DFT results

Within MACE-MPA-0 (machine-learned potential), sodium calcium tantalum oxide (NaCa2TaO5) (Immm, orthorhombic) is found to have a volume of 14.5 A^3/atom.